Computed values

When tetragonal SnCa3Se4 [P4/mmm] (under biaxial strain of -1.6% in the (001) plane) is calculated with r²SCAN, the calculated electronic band gap is 0.43 eV.